Computed values

Mg2InGa3O8 in R-3m (-1.6% biaxial strain in the (0001) plane) was studied in MACE-MPA-0 (machine-learned potential), where its strain energy equals 5.852 meV atom⁻¹ and its average in-plane stress (σxx + σyy)/2 (tensile > 0) equals -5.250 GPa. Within rev-vdW-DF2, TiCl4 in P2/c (-0.8% biaxial strain in the (001) plane) is found to have a strain energy of 0.259 meV atom⁻¹ and an average in-plane stress (σxx + σyy)/2 (tensile > 0) of -0.225 GPa. Within PET-OMat-S (machine-learned potential), B1 PbSe (biaxial ε∥ = +0.8%, (001) plane) is found to have a strain energy of 1.335 meV atom⁻¹ and an average in-plane stress (σxx + σyy)/2 (tensile > 0) of 0.879 GPa. Within PBE, Al1 B1 N2 in P3m1 (biaxial ε∥ = -0.8%, (0001) plane) is found to have a strain energy of 1.800 meV atom⁻¹ and an average in-plane stress (σxx + σyy)/2 (tensile > 0) of -4.411 GPa.